1. ordered Ca₀.₅Sr₀.₅SnO₃ (#123): MACE-MPA-0 (machine-learned potential) Hill-averaged shear modulus GH 82.60 GPa, E_VRH 208.4 GPa, elastic stiffness constant C11 279.7 GPa, elastic stiffness constant C12 79.65 GPa, elastic stiffness constant C13 77.46 GPa, elastic stiffness constant C33 282.8 GPa
2. Ga₇N₄P₃ (#160): PET-OMAD-S (machine-learned potential) Hill-averaged shear modulus GH 56.71 GPa, E_VRH 146.3 GPa, elastic stiffness constant C11 188.4 GPa, elastic stiffness constant C12 74.25 GPa, elastic stiffness constant C13 67.17 GPa, elastic stiffness constant C33 257.8 GPa
3. In2GaAlP4 (P3m1), on the lattice of In2GaAlAs4: PBE Hill-averaged shear modulus GH 33.46 GPa, E_VRH 77.26 GPa, elastic stiffness constant C11 84.20 GPa, elastic stiffness constant C12 17.31 GPa, elastic stiffness constant C13 8.77 GPa
4. Sc₂AlN₃ (#71): PET-MAD-S 1.6 (machine-learned potential) Hill-averaged shear modulus GH 168.6 GPa, E_VRH 399.6 GPa